| Compound | Symmetry | Case | Functional | Remark | Result |
|---|---|---|---|---|---|
| yttrium iron germanide YFe2Ge2 | I4/mmm | neutral vacancy on the iron sublattice (V_Fe), iron-rich environment | r²SCAN | - | unrelaxed E_form 1.17 eV; change in total magnetization -2.3 Bohr magnetons |
| lanthanum tantalate | Cmc2_1 | oxygen self-interstitial (O_i), in the growth regime where the defect forms most readily | r2SCAN with HSE06 band edges | further charges may be stable; The perfect crystal gains by a distortion that a defect or a carrier set off in the larger supercell, so it is probably unstable at 0 K, and these numbers are for the undistorted form | formation energy at the VBM for charge state 0 2.06 eV; formation energy at the VBM for charge state -1 4.44 eV; formation energy at the VBM for charge state -2 6.42 eV |
| calcium platinum oxide CaPt2O4 | P4_2/mmc | - | r²SCAN | - | calculated bandgap energy 0.00 eV |
| indium gallium zinc oxide | R3m | arsenic atom occupying an oxygen lattice site (As_O), 3a site at (0, 0, 0.36) | HSE | further charges may be stable | FWHM at 300 K of the luminescence from hole capture by a centre of charge -1 0.51 eV |
| silver orthoborate | R-3c | silicon atom occupying a boron lattice site (Si_B), Δμ from equilibrium with the host's decomposition products | r2SCAN with HSE06 band edges | - | formation energy at the VBM for charge state +1 1.69 eV; formation energy at the VBM for charge state 0 3.68 eV; formation energy at the VBM for charge state -1 4.95 eV |
| mercury beryllium telluride HgBeTe2 | I-42d | (1 0 1) surface plane, terminated by a half layer of Te, with Hg beneath, from the bulk band edges | r2SCAN+rVV10 | - | ionization potential (IP) 5.56 eV |
| lanthanum gold germanide LaAuGe | P6_3mc | (0001) surface plane, terminated by a half layer of La, with Ge beneath | r²SCAN | - | electron work function 1.73 eV |
| (0001) hexagonal Laves phase zirconium dialuminide surface | - | Zr-terminated, with Al beneath | r²SCAN | - | electron work function 3.48 eV |
| Ba3SrTa2O9 | P-3m1 | (01-11) surface, ending in half a plane of BaO over Ba, from the bulk band edges | HSE | - | ionization potential (IP) 4.60 eV |
| Fe2TiO5 | Cmcm | (110) surface, ending in 2 O over O, from the bulk band edges | HSE | - | EA 3.59 eV |
| magnesium cadmium zinc oxide Mg2CdZnO4 | I-42m | nitrogen atom occupying an oxygen lattice site (N_O), in the growth regime where the defect forms most readily | r2SCAN with HSE06 band edges | - | formation energy at the VBM for charge state +1 2.78 eV; formation energy at the VBM for charge state 0 3.69 eV; formation energy at the VBM for charge state -1 5.89 eV |
| La2O2Te | I4/mmm | Te vacancy, in the growth that favours it most | r2SCAN with HSE06 band edges | further charges may be stable | formation energy at the VBM for charge state +2 -3.73 eV; formation energy at the VBM for charge state +1 -2.11 eV; formation energy at the VBM for charge state 0 0.06 eV |